Calculations on Mn6InGa3Al2 (Cm, monoclinic) with PBEsol+DMFT yield a largest local d moment surviving at long times in the paramagnet of 2.656 μB and a largest equal-time local magnetic moment of any d shell of 3.025 μB. Calculations on TiMoN2 (P4/mmm, tetragonal) with PBEsol+DMFT yield a largest local d moment surviving at long times in the paramagnet of 0.244 μB, a largest equal-time local magnetic moment of any d shell of 1.684 μB and a quasiparticle mass enhancement factor m*/mb of 1.217. Calculations on VZr5C6 (C2/m, monoclinic) (fixed HfZr5C6 cell) with PBEsol+DMFT yield a largest local d moment surviving at long times in the paramagnet of 0.210 μB, a largest equal-time local magnetic moment of any d shell of 1.752 μB and a quasiparticle mass enhancement factor m*/mb of 1.104. Calculations on SrLuFe2O5 (P4/mmm, tetragonal) with PBEsol+DMFT yield a largest local d moment surviving at long times in the paramagnet of 4.088 μB and a largest equal-time local magnetic moment of any d shell of 4.153 μB. Calculations on Nb2Ga (I4/mmm, tetragonal) with PBEsol+DMFT yield a largest local d moment surviving at long times in the paramagnet of 0.157 μB, a largest equal-time local magnetic moment of any d shell of 1.741 μB and a quasiparticle mass enhancement factor m*/mb of 1.121. Calculations on rock-salt MoC with PBEsol+DMFT yield a largest local d moment surviving at long times in the paramagnet of 0.102 μB, a largest equal-time local magnetic moment of any d shell of 1.734 μB and a quasiparticle mass enhancement factor m*/mb of 1.108. Calculations on pyrite-type PdS2 (pressure: 4 GPa) with PBEsol+DMFT yield a largest local d moment surviving at long times in the paramagnet of 0.111 μB, a largest equal-time local magnetic moment of any d shell of 0.912 μB and a quasiparticle mass enhancement factor m*/mb of 1.136. Calculations on Ti5Cr3C2N2 (C2) (on the lattice of Ti5Mo3C2N2) with PBEsol+DMFT yield a largest local d moment surviving at long times in the paramagnet of 1.497 μB, a largest equal-time local magnetic moment of any d shell of 2.515 μB and a quasiparticle mass enhancement factor m*/mb of 2.126. Calculations on Zr2TaNbGe2 (Immm) (-1.2% biaxial strain in the (001) plane) with PBEsol+DMFT yield a largest local d moment surviving at long times in the paramagnet of 0.069 μB, a largest equal-time local magnetic moment of any d shell of 1.690 μB and a quasiparticle mass enhancement factor m*/mb of 1.023. Calculations on Mo2Co3 (R-3m, rhombohedral) with PBEsol+DMFT yield a largest local d moment surviving at long times in the paramagnet of 1.097 μB, a largest equal-time local magnetic moment of any d shell of 1.802 μB and a quasiparticle mass enhancement factor m*/mb of 2.495. With PBEsol+DMFT, we obtain for Ni2CuSn (Fm-3m) (-2% biaxial strain in the (111) plane) a largest local d moment surviving at long times in the paramagnet of 0.053 μB, a largest equal-time local magnetic moment of any d shell of 0.927 μB and a quasiparticle mass enhancement factor m*/mb of 1.250. With PBEsol+DMFT, we obtain for rutile VO2 (P42/mnm) a largest local d moment surviving at long times in the paramagnet of 0.647 μB, a largest equal-time local magnetic moment of any d shell of 1.572 μB and a quasiparticle mass enhancement factor m*/mb of 2.050.